DFT results

According to scalar-relativistic CCSD(T), an isolated Cr⁰–Sr⁰ atom pair (unrestricted formalism, lowest electronic state obtained) (remark: unlike r2SCAN's) has a number of unpaired electrons (nα − nβ) at r = 1.2 Å of 2, a number of unpaired electrons (nα − nβ) at r = 1.3 Å of 2, a number of unpaired electrons (nα − nβ) at r = 1.4 Å of 2, a number of unpaired electrons (nα − nβ) at r = 1.6 Å of 2, a number of unpaired electrons (nα − nβ) at r = 2 Å of 6 and a number of unpaired electrons (nα − nβ) at r = 2.2 Å of 6.
At the scalar-relativistic r2SCAN level, an isolated Be⁰–Mg⁰ atom pair (unrestricted formalism, lowest electronic state obtained) (remark: spin-contaminated, so the true ground state's may differ) shows a number of unpaired electrons (nα − nβ) at r = 0.3 Å of 2, a number of unpaired electrons (nα − nβ) at r = 2.2 Å of 0.00, a number of unpaired electrons (nα − nβ) at r = 2.4 Å of 0.00 and a number of unpaired electrons (nα − nβ) at r = 2.6 Å of 0.00.
According to scalar-relativistic r2SCAN, an isolated Rb⁰–Nb⁰ atom pair (unrestricted formalism, lowest electronic state obtained) has a number of unpaired electrons (nα − nβ) at r = 1.3 Å of 4, a number of unpaired electrons (nα − nβ) at r = 1.4 Å of 4, a number of unpaired electrons (nα − nβ) at r = 1.5 Å of 4, a number of unpaired electrons (nα − nβ) at r = 1.6 Å of 4, a number of unpaired electrons (nα − nβ) at r = 1.8 Å of 4 and a number of unpaired electrons (nα − nβ) at r = 2 Å of 4.
At the scalar-relativistic PBE0 level, an isolated Re⁰–Hg⁰ atom pair (unrestricted formalism, lowest electronic state obtained) (remark: unlike r2SCAN's) shows a number of unpaired electrons (nα − nβ) at r = 0.7 Å of 1.
According to scalar-relativistic r2SCAN, an isolated C⁰–Xe⁰ atom pair (unrestricted formalism, lowest electronic state obtained) has a number of unpaired electrons (nα − nβ) at r = 0.45 Å of 2, a number of unpaired electrons (nα − nβ) at r = 0.5 Å of 2, a number of unpaired electrons (nα − nβ) at r = 0.6 Å of 0.00, a number of unpaired electrons (nα − nβ) at r = 0.7 Å of 0.00, a number of unpaired electrons (nα − nβ) at r = 0.8 Å of 0.00 and a number of unpaired electrons (nα − nβ) at r = 0.9 Å of 2.
According to scalar-relativistic LDA, an isolated Si⁰–Tl⁰ atom pair (unrestricted formalism, lowest electronic state obtained) (remark: unlike r2SCAN's) has a number of unpaired electrons (nα − nβ) at r = 2 Å of 1.
According to scalar-relativistic r2SCAN, an isolated Zr⁰–Pt⁰ atom pair (unrestricted formalism, lowest electronic state obtained) has a number of unpaired electrons (nα − nβ) at r = 1 Å of 2, a number of unpaired electrons (nα − nβ) at r = 1.1 Å of 2, a number of unpaired electrons (nα − nβ) at r = 1.2 Å of 2, a number of unpaired electrons (nα − nβ) at r = 1.3 Å of 2, a number of unpaired electrons (nα − nβ) at r = 1.4 Å of 2 and a number of unpaired electrons (nα − nβ) at r = 1.5 Å of 2.
According to scalar-relativistic MP2, an isolated Co⁰–Ir⁰ atom pair (unrestricted formalism, lowest electronic state obtained) (remark: unlike r2SCAN's) has a number of unpaired electrons (nα − nβ) at r = 1.4 Å of 0.00.
According to scalar-relativistic Hartree-Fock, an isolated Cu⁰–Rh⁰ atom pair (unrestricted formalism, lowest electronic state obtained) (remark: unlike r2SCAN's) has a number of unpaired electrons (nα − nβ) at r = 0.4 Å of 2, a number of unpaired electrons (nα − nβ) at r = 0.45 Å of 2, a number of unpaired electrons (nα − nβ) at r = 0.5 Å of 2, a number of unpaired electrons (nα − nβ) at r = 0.6 Å of 2, a number of unpaired electrons (nα − nβ) at r = 0.7 Å of 2 and a number of unpaired electrons (nα − nβ) at r = 0.8 Å of 2.
At the scalar-relativistic r2SCAN level, an isolated O⁰–Ar⁰ atom pair (unrestricted formalism, lowest electronic state obtained) shows a number of unpaired electrons (nα − nβ) at r = 0.35 Å of 2, a number of unpaired electrons (nα − nβ) at r = 0.4 Å of 0.00, a number of unpaired electrons (nα − nβ) at r = 0.45 Å of 0.00, a number of unpaired electrons (nα − nβ) at r = 0.5 Å of 0.00, a number of unpaired electrons (nα − nβ) at r = 0.6 Å of 0.00 and a number of unpaired electrons (nα − nβ) at r = 0.7 Å of 0.00.
According to scalar-relativistic r2SCAN, an isolated H⁰–Cr⁰ atom pair (unrestricted formalism, lowest electronic state obtained) has a number of unpaired electrons (nα − nβ) at r = 0.6 Å of 5, a number of unpaired electrons (nα − nβ) at r = 0.7 Å of 5, a number of unpaired electrons (nα − nβ) at r = 0.8 Å of 5, a number of unpaired electrons (nα − nβ) at r = 0.9 Å of 5, a number of unpaired electrons (nα − nβ) at r = 1 Å of 5 and a number of unpaired electrons (nα − nβ) at r = 1.1 Å of 5.
At the scalar-relativistic Hartree-Fock level, an isolated pair of neutral Li and Ba atoms (lowest electronic state found, spin-unrestricted) (remark: unlike r2SCAN's) shows a number of unpaired electrons (nα − nβ) at r = 0.1 Å of 5, a number of unpaired electrons (nα − nβ) at r = 0.125 Å of 1, a number of unpaired electrons (nα − nβ) at r = 0.35 Å of 1, a number of unpaired electrons (nα − nβ) at r = 0.4 Å of 1 and a number of unpaired electrons (nα − nβ) at r = 2.4 Å of 1.
At the scalar-relativistic r2SCAN level, an isolated Ti⁰–Fe⁰ atom pair (unrestricted formalism, lowest electronic state obtained) shows a number of unpaired electrons (nα − nβ) at r = 1.1 Å of 0.00, a number of unpaired electrons (nα − nβ) at r = 1.2 Å of 0.00, a number of unpaired electrons (nα − nβ) at r = 1.3 Å of 0.00, a number of unpaired electrons (nα − nβ) at r = 1.4 Å of 0.00 and a number of unpaired electrons (nα − nβ) at r = 1.5 Å of 0.00.
At the scalar-relativistic LDA level, an isolated Sc⁰–Kr⁰ atom pair (unrestricted formalism, lowest electronic state obtained) (remark: unlike r2SCAN's) shows a number of unpaired electrons (nα − nβ) at r = 1 Å of 1, a number of unpaired electrons (nα − nβ) at r = 1.1 Å of 3 and a number of unpaired electrons (nα − nβ) at r = 1.2 Å of 1.
According to scalar-relativistic ωB97M-V, an isolated Sc⁰–Cs⁰ atom pair (unrestricted formalism, lowest electronic state obtained) (remark: unlike r2SCAN's) has a number of unpaired electrons (nα − nβ) at r = 0.35 Å of 4 and a number of unpaired electrons (nα − nβ) at r = 1 Å of 2.
According to scalar-relativistic CCSD(T), an isolated Mn⁰–La⁰ atom pair (unrestricted formalism, lowest electronic state obtained) (remark: unlike r2SCAN's) has a number of unpaired electrons (nα − nβ) at r = 0.4 Å of 2, a number of unpaired electrons (nα − nβ) at r = 0.45 Å of 2 and a number of unpaired electrons (nα − nβ) at r = 1.6 Å of 0.00.
According to scalar-relativistic r2SCAN, an isolated Mg⁰–Mg⁰ atom pair (unrestricted formalism, lowest electronic state obtained) has a number of unpaired electrons (nα − nβ) at r = 0.8 Å of 2, a number of unpaired electrons (nα − nβ) at r = 0.9 Å of 2, a number of unpaired electrons (nα − nβ) at r = 1 Å of 2, a number of unpaired electrons (nα − nβ) at r = 1.1 Å of 2, a number of unpaired electrons (nα − nβ) at r = 1.2 Å of 2 and a number of unpaired electrons (nα − nβ) at r = 1.3 Å of 2.
According to scalar-relativistic MP2, an isolated In⁰–Hf⁰ atom pair (unrestricted formalism, lowest electronic state obtained) (remark: unlike r2SCAN's) has a number of unpaired electrons (nα − nβ) at r = 2.4 Å of 1.
According to scalar-relativistic r2SCAN, an isolated K⁰–Zr⁰ atom pair (unrestricted formalism, lowest electronic state obtained) has a number of unpaired electrons (nα − nβ) at r = 0.25 Å of 5, a number of unpaired electrons (nα − nβ) at r = 0.35 Å of 3, a number of unpaired electrons (nα − nβ) at r = 0.4 Å of 1, a number of unpaired electrons (nα − nβ) at r = 0.45 Å of 1, a number of unpaired electrons (nα − nβ) at r = 0.5 Å of 1 and a number of unpaired electrons (nα − nβ) at r = 0.6 Å of 3.
At the scalar-relativistic r2SCAN level, an isolated pair of neutral Co atoms (lowest electronic state found, spin-unrestricted) (remark: spin-contaminated, so the true ground state's may differ) shows a number of unpaired electrons (nα − nβ) at r = 0.5 Å of 2.
According to scalar-relativistic LDA, an isolated Lu⁰–Pt⁰ atom pair (unrestricted formalism, lowest electronic state obtained) (remark: unlike r2SCAN's) has a number of unpaired electrons (nα − nβ) at r = 0.6 Å of 3 and a number of unpaired electrons (nα − nβ) at r = 0.9 Å of 1.
According to scalar-relativistic CCSD(T), an isolated Ar⁰–Ta⁰ atom pair (unrestricted formalism, lowest electronic state obtained) (remark: unlike r2SCAN's) has a number of unpaired electrons (nα − nβ) at r = 2.2 Å of 3.
According to scalar-relativistic r2SCAN, an isolated pair of neutral Rh and La atoms (lowest electronic state found, spin-unrestricted) (remark: spin-contaminated, so the true ground state's may differ) has a number of unpaired electrons (nα − nβ) at r = 1.6 Å of 0.00 and a number of unpaired electrons (nα − nβ) at r = 1.8 Å of 0.00.
At the scalar-relativistic LDA level, an isolated P⁰–V⁰ atom pair (unrestricted formalism, lowest electronic state obtained) (remark: unlike r2SCAN's) shows a number of unpaired electrons (nα − nβ) at r = 1.4 Å of 2.
At the scalar-relativistic PBE0 level, an isolated P⁰–Cl⁰ atom pair (unrestricted formalism, lowest electronic state obtained) (remark: unlike r2SCAN's) shows a number of unpaired electrons (nα − nβ) at r = 0.4 Å of 2, a number of unpaired electrons (nα − nβ) at r = 0.45 Å of 2, a number of unpaired electrons (nα − nβ) at r = 0.5 Å of 2, a number of unpaired electrons (nα − nβ) at r = 0.6 Å of 2 and a number of unpaired electrons (nα − nβ) at r = 0.7 Å of 2.
According to scalar-relativistic LDA, an isolated In⁰–Au⁰ atom pair (unrestricted formalism, lowest electronic state obtained) (remark: unlike r2SCAN's) has a number of unpaired electrons (nα − nβ) at r = 0.6 Å of 2.
According to scalar-relativistic r2SCAN, an isolated Ne⁰–Ne⁰ atom pair (unrestricted formalism, lowest electronic state obtained) has a number of unpaired electrons (nα − nβ) at r = 1.5 Å of 0.00, a number of unpaired electrons (nα − nβ) at r = 1.6 Å of 0.00, a number of unpaired electrons (nα − nβ) at r = 1.8 Å of 0.00, a number of unpaired electrons (nα − nβ) at r = 2 Å of 0.00, a number of unpaired electrons (nα − nβ) at r = 2.2 Å of 0.00 and a number of unpaired electrons (nα − nβ) at r = 2.4 Å of 0.00.
According to scalar-relativistic r2SCAN, an isolated N⁰–S⁰ atom pair (unrestricted formalism, lowest electronic state obtained) has a number of unpaired electrons (nα − nβ) at r = 0.35 Å of 1, a number of unpaired electrons (nα − nβ) at r = 0.4 Å of 1, a number of unpaired electrons (nα − nβ) at r = 0.45 Å of 1, a number of unpaired electrons (nα − nβ) at r = 0.5 Å of 1, a number of unpaired electrons (nα − nβ) at r = 0.6 Å of 1 and a number of unpaired electrons (nα − nβ) at r = 0.7 Å of 3.
At the scalar-relativistic r2SCAN level, an isolated B⁰–Sr⁰ atom pair (unrestricted formalism, lowest electronic state obtained) shows a number of unpaired electrons (nα − nβ) at r = 0.9 Å of 1, a number of unpaired electrons (nα − nβ) at r = 1 Å of 1, a number of unpaired electrons (nα − nβ) at r = 1.1 Å of 1, a number of unpaired electrons (nα − nβ) at r = 1.2 Å of 1, a number of unpaired electrons (nα − nβ) at r = 1.3 Å of 1 and a number of unpaired electrons (nα − nβ) at r = 1.4 Å of 1.
According to scalar-relativistic ωB97M-V, an isolated Br⁰–Ba⁰ atom pair (unrestricted formalism, lowest electronic state obtained) (remark: unlike r2SCAN's) has a number of unpaired electrons (nα − nβ) at r = 1.4 Å of 1.
At the scalar-relativistic CCSD(T) level, an isolated Fe⁰–Sb⁰ atom pair (unrestricted formalism, lowest electronic state obtained) (remark: unlike r2SCAN's) shows a number of unpaired electrons (nα − nβ) at r = 1 Å of 1, a number of unpaired electrons (nα − nβ) at r = 1.3 Å of 1 and a number of unpaired electrons (nα − nβ) at r = 1.8 Å of 1.
At the scalar-relativistic r2SCAN level, an isolated Na⁰–Hf⁰ atom pair (unrestricted formalism, lowest electronic state obtained) shows a number of unpaired electrons (nα − nβ) at r = 0.25 Å of 1, a number of unpaired electrons (nα − nβ) at r = 0.3 Å of 1, a number of unpaired electrons (nα − nβ) at r = 0.35 Å of 1, a number of unpaired electrons (nα − nβ) at r = 0.4 Å of 1, a number of unpaired electrons (nα − nβ) at r = 0.45 Å of 1 and a number of unpaired electrons (nα − nβ) at r = 0.5 Å of 1.